First-principles data

According to r2SCAN+rVV10, BaGeTeO6 (P312, no. 149) has a calculated density of 5.51 g/cm3, an energy above the lowest-energy combination of other phases of -51 meV/atom and a cohesion energy of 4.90 eV atom⁻¹.
According to PBE, Li2HfF6 (P-31m, no. 162) has a calculated density of 4.91 g/cm3, an energy above the lowest-energy combination of other phases of -50 meV/atom and a cohesion energy of 5.28 eV atom⁻¹.
According to r2SCAN, HgMn(SCN)4 (I-4, no. 82) has a calculated density of 2.84 g/cm3, an energy above the lowest-energy combination of other phases of 260 meV/atom and a cohesion energy of 4.60 eV atom⁻¹.
At the r2SCAN level, Ba2GdBiO6 (R-3, no. 148) shows a calculated density of 7.56 g/cm3, an energy above the lowest-energy combination of other phases of -87 meV/atom and a cohesion energy of 5.37 eV atom⁻¹.
At the r2SCAN+U+rVV10 level, Ni2MnCl6 (C2/m, no. 12) shows a calculated density of 3.40 g/cm3 and an energy above the lowest-energy combination of other phases of 8 meV/atom.
According to r2SCAN+U, LiMgVF6 (P42nm) has a calculated density of 3.36 g/cm3 and an energy above the lowest-energy combination of other phases of -8 meV/atom.
According to r2SCAN, RbFe3O5 (P-1, no. 2) has a calculated density of 4.96 g/cm3, an energy above the lowest-energy combination of other phases of 109 meV/atom and a cohesion energy of 4.84 eV atom⁻¹.
At the r2SCAN level, ZrCoGeO (P4/nmm, no. 129) shows a calculated density of 7.43 g/cm3, an energy above the lowest-energy combination of other phases of 204 meV/atom, a cohesion energy of 5.77 eV atom⁻¹ and a density of states at the Fermi level of 0.38 per eV per atom.
According to r2SCAN, D024 HfPt3 has a calculated density of 19.71 g/cm3, an energy above the lowest-energy combination of other phases of -148 meV/atom, a cohesion energy of 7.00 eV atom⁻¹ and a density of states at the Fermi level of 0.09 per eV per atom.
At the PBE level, MgNiRuB2 (F222, no. 22) shows a calculated density of 5.41 g/cm3, an energy above the lowest-energy combination of other phases of 157 meV/atom, a cohesion energy of 5.27 eV atom⁻¹ and a density of states at the Fermi level of 0.13 per eV per atom.
According to r2SCAN, CrHfN2 (I4_1/amd, no. 141) has a calculated density of 10.16 g/cm3, an energy above the lowest-energy combination of other phases of 38 meV/atom, a cohesion energy of 6.21 eV atom⁻¹ and a density of states at the Fermi level of 0.30 per eV per atom.
According to r2SCAN, YNiIn (P-62m, no. 189) has a calculated density of 7.26 g/cm3, a cohesion energy of 4.27 eV atom⁻¹ and a density of states at the Fermi level of 0.885 per eV per atom.